Benchmark for Ti3CdC (Pm-3m)

### Lattice constant a
| source | value | notes |
|---|---|---|
| DFT-PBEsol | 4.19 Å | calculated |
| measured | 4.229 Å | cubic antiperovskite |